RbNaMgBr3Cl (No. 26) was studied in r2SCAN, where its net moment equals 0.0 μB per atom.